α-quartz silicon(IV) oxide (space group P3221), gallium–copper complex (Ga_Si–Cu_i), charge +1, spin 1/2, about C1 symmetry, nucleus: O with 1 Si at 1.64 Å, 1 Cu at 1.85 Å and 1 Ga at 1.91 Å, 1.85 Å from the atom with the most spin / r2SCAN on HSE06 geometries / quadrupole coupling eQVzz/h of ¹⁷O: 5.07 MHz / net spin on the atom (in its Voronoi cell): 0.095 electrons
reaction Si3H8* → SiH3SiHSiH3* + H* on Si-terminated MnP-type RhSi(011) (axes b < a < c) precovered with 4.4 PF3 per nm², supercell area of 1.58 nm² / r2SCAN+rVV10//rev-vdW-DF2 (remark: the same calculation in rev-vdW-DF2 missed its lab check on clean surfaces' barriers; the clean surface was searched harder than the layer; it binds differently on the clean surface) / energy of the transition state less that on the clean surface, both relative to the gas: 0.22 eV
decomposition of adsorbed Ir(CH2CHCH2)3 to adsorbed Ir(CH2CHCH2)2 and CH2CHCH2 over the iridium (111) surface with 3.1 preadsorbed CH2CHCH2 per square nanometer, supercell area of 1.61 nm² / harmonic transition-state theory on rev-vdW-DF2 (remark: this method missed its lab check on clean surfaces' barriers; any barrier to entering the layer is left out; may be too fast, as any rise to the separated fragments isn't counted) / log10 of the reaction probability per collision from the gas (300 °C, if the layer doesn't block it): -1.5
ordered Hf0.5Zr0.5O2 (space group Pc), gallium–hydrogen complex (Ga_Hf–H_i), polar orthorhombic phase, Hf and Zr in alternate (001) planes, charge -1, spin 1/2, about C1 symmetry, nucleus: Zr with 7 O at 2.03 to 2.28 Å, 3.28 Å from the atom with the most spin / PBEsol on HSE06 geometries (remark: this charge is never the stable one; the isotropic part is numerically unsure by about 3 MHz; the isotropic part lacks core polarization) / isotropic ⁹¹Zr hyperfine coupling a: -4.00 MHz
ordered Ga0.25Al0.75P (space group P-43m), gallium-site beryllium (Be_Ga), ordered phase of the alloy / r²SCAN / Bader charge of the Be atom (defect charge -1): 1.61 e
reaction Al(C2H5)3* → Al(C2H5)2* + C2H5* on Al-terminated θ-CuAl2(001) precovered with 3.3 (Cp) per nm², supercell area of 1.83 nm² / RPBE//rev-vdW-DF2 (remark: the surface itself rearranges; the layer rearranges into a higher form than its reference, and a lower one may exist; the search may have missed a lower arrangement of the layer; the barrier may be far too high, as the top wasn't joined to the reactant; getting through the layer probably has a higher barrier; no saddle, as the path falls straight to the products; the reactant is unbound in this method, so this means little) / energy of the proposed path's top above the adsorbed reactant: 2.50 eV
additional Br atom in a-Ta2N, not ZPE-corrected, mean across cells / r²SCAN (remark: not checked against measurements; a cell of the glass isn't fully settled; a most stable site has a host atom moved to another place, and a lower one may have been missed; a site's energy may be too low, if the glass itself settled; a learned potential made the glass) / solution energy at the most stable site (per atom, from Br2 gas): 0.15 eV
Si(100)-(2×1) with two H atoms per dimer, one at each end, C atom (in C7H9Mn; bonded to H, 2 C and Mn; one of 4 alike) of the adsorbed product of the step Si-H* + Mn(EtCp)2 → Si-Mn(EtCp)* + EtCpH, surface coverage 0.85 nm⁻² / HSE06 ΔSCF on r2SCAN+rVV10 geometries (remark: not checked against measurements; the free molecule's spin state is unsure; the product may have lower forms) / core-level C 1s binding-energy shift (relative to C bonded to 4 H in gaseous CH4): -1.35 eV